Simulation summary

At the r2SCAN with HSE06 band edges level, nitrogen on the selenium site in Cu2CdSiSe4 in No. 31 (crystallographic site 2a located at 0, 0.29, 0.16) (remark: further charges may be stable) shows a zero-phonon energy for electron capture at a centre of charge 0 of 1.18 eV, a lattice reorganization energy λ (e⁻ capture, initial q = 0) of 0.13 eV, an emission peak energy for radiative electron capture in charge state 0 of 1.06 eV and a photoluminescence linewidth at room temperature for recombination of a conduction-band electron with the defect in charge state 0 of 0.19 eV. At the r2SCAN+U level, La2NiO3F2 in Cccm shows a volume of 13.3 Å3/atom. At the r²SCAN level, a random alloy of CaZr0.5Rh0.5O3 in Pnma shows a heat of mixing of 19.8 meV atom⁻¹, an interaction parameter Ω of 0.396 eV per shared site, a net spin magnetization of 0.10 μB per atom, a mass density of 5.09 g/cm³ and a relative excess volume V^E/V_Vegard of 0.2 %. According to HSE06, the Ga7Te10(01-12) surface in No. 155 (terminated by 2 Te over 2 Ga, from the bulk band edges) has an electron affinity χ of 3.97 eV. According to r2SCAN with HSE06 band edges, an interstitial hydrogen atom in Dy3AgGeS7 in No. 173 (Δμ at the growth limit of lowest defect ΔHf) has a defect formation energy ΔHD,q (q = +1, EF = EV) of 0.28 eV and a defect formation energy ΔHD,q (q = -1, EF = EV) of 3.42 eV. According to r2SCAN with HSE06 band edges, carbon on the oxygen site in B-type scandia in No. 12 (crystallographic site 2a located at 0, 0, 0) (remark: further charges may be stable) has a number of unpaired spins in charge state -2 of 0.00. At the r2SCAN with HSE06 band edges level, niobium on the molybdenum site in double perovskite Ba2MgMoO6 (remark: further charges may be stable) shows a transition level ε(0/−1) measured from the VBM of 0.87 eV and a transition level ε(0/−1) measured down from the CBM of 2.59 eV. According to r2SCAN+rVV10 with HSE06 band edges, lanthanum on the calcium site in C12H16CaK2N12O16 in No. 12 (in equilibrium with the host's decomposition products) (remark: further charges may be stable) has a defect formation energy ΔHD,q (q = +1, EF = EV) of -2.31 eV and a defect formation energy ΔHD,q (q = 0, EF = EV) of 2.31 eV. According to r²SCAN, Ni2O(PO4) in No. 141 has a total magnetic moment per atom of 0.00 μB per atom. At the r2SCAN+rVV10 level, the (111) surface of Cu3TaTe4 in P-43m (ending in 3 Cu over 3 Te) shows a work function φ of 5.54 eV. At the r²SCAN level, the Nd3FeGaSe7(10-10) surface in No. 173 (terminated by half a plane of Fe over Se, Se, Se, Nd, Nd, Se, GaSe, Nd, Se, Se, Se, Se, Nd, GaSe, Se, Nd, Nd, Se, Se, Se, 2 Fe and Se) (remark: 4f levels left out) shows a mean of the two principal surface stresses (tension positive) of -0.5 N/m. According to r²SCAN, the (110) surface of β-Ti3Au in Pm-3n (ending in Ti over Ti and Ti) has a work function φ of 3.38 eV. At the HSE06 level, migration of the germanium interstitial in corundum aluminum oxide in No. 167 (neutral) shows an energy barrier for migration within the (0 0 1) plane of 1.92 eV. According to r2SCAN with HSE06 band edges, nitrogen on the oxygen site in InAlO3 in No. 194 (Wyckoff position 4f (1/3, 2/3, 0.09)) has a photoluminescence linewidth at room temperature for recombination of a conduction-band electron with the defect in charge state 0 of 0.64 eV. At the HSE06 level, the KNaGdNbO5(101) surface in No. 129 (terminated by half a plane of Na over 2 O, from the bulk band edges) shows an E_vac − E_VBM of 4.96 eV. At the r2SCAN+rVV10 with HSE06 band edges level, a missing phosphorus atom in zinc-blende indium phosphide in No. 216 (Δμ at the growth limit of lowest defect ΔHf) (remark: further charges may be stable) shows a formation energy ΔEf with the Fermi level at the center of the bandgap of 2.00 eV.